PET-MAD-S 1.6 (machine-learned potential) gives InGaS₂ (R3m, no. 160) (remark: doubtful: it includes the strain energy of another functional's geometry) an enthalpy of formation of -0.7 eV per atom.